TiAl6 (C2/m, No. 12) by DFT-HSE06 -> electronic DOS in a window of about ±0.2 eV centered on the Fermi energy 0.484 states/eV per atom, G_Hill 24.60 GPa, isotropic Young's modulus in the Voigt–Reuss–Hill (VRH) scheme 67.69 GPa, Poisson's ratio (Voigt–Reuss–Hill average) 0.376, polycrystalline P-wave velocity 6.389 km/s, polycrystalline transverse sound velocity 2.848 km/s
Zr3PtNiAgAl3 (P-6) by DFT-HSE06 -> electronic DOS in a window of about ±0.2 eV centered on the Fermi energy 0.409 states/eV per atom, G_Hill 62.03 GPa, isotropic Young's modulus in the Voigt–Reuss–Hill (VRH) scheme 162.3 GPa, stiffness matrix element C11 209.1 GPa, stiffness matrix element C12 101.3 GPa, stiffness matrix element C13 117.5 GPa
C8H9NSe (P-1) by rVV10 (remark: doubtful) -> directionally averaged hole effective mass (harmonic mean) 3.181 m₀
HfZrPdS6 (P1, No. 1), under biaxial strain of -1% in the (010) plane by DFT-r2SCAN (remark: doubtful) -> directionally averaged hole effective mass (harmonic mean) 1.115 m₀
Co4Ni (Immm), +2% biaxial strain in the (100) plane by MS-B86bl -> magnetization M 1.6 μ_B/atom
A15 vanadium-gallium by LDA (VWN) (remark: doubtful) -> largest on-site spin moment 0.000 μB
AgCdInSe3 (Cc, No. 9) by TPSSh -> theoretical electronic band gap 0.7 eV
Cu2GeSTe2 (Imm2, No. 44), under +2.25% shear between [100] and [010] by r2SCAN+SOC -> electronic DOS in a window of about ±0.2 eV centered on the Fermi energy 0.234 states/eV per atom